* Ca1 Cl3 F1 Tl2 (Immm): r2SCAN+rVV10 V/N 27 Å^3/atom
* In1 Pd4 Zn3 (R-3m): r2SCAN mean atoms-in-molecules (AIM) basin volume for Pd 17.3 Å³, mean atoms-in-molecules (AIM) basin volume for Zn 11.6 Å³, mean atoms-in-molecules (AIM) basin volume for In 15.1 Å³